Computed values

DFT (r2SCAN) gives GaZr2Mg2 [I4/mmm] a theoretical density of 4.762 g/cm³, an average distance from each atom to its closest neighbor of 2.961 Å, a unit-cell edge length a of 3.048 Å, a lattice parameter c of 22.58 Å and a mean Ga-site bond distance (CN = 12) of 2.951 Å.
rMS-RPBEl gives Ti3Te2 [I4/mmm] a calculated energy gap of 0.00 eV.
DFT-PBEsol gives ordered NbW0.5Mo0.5 [C2/m] a compression modulus of 241 GPa.
DFT-PBEsol predicts that AuGaSr2N [P4/mmm] has a stiffness matrix element C33 of 118.4 GPa, a stiffness matrix element C44 of 32.30 GPa, a direction-averaged Drude plasma frequency of 4.434 eV, a Drude plasma frequency for light polarized in the basal plane of 4.509 eV, a bare c-axis plasma frequency ωp,c of 4.278 eV and a direction-averaged resistivity scaling figure of merit (ρ0λ) of 15.48 10⁻¹⁶ Ω m².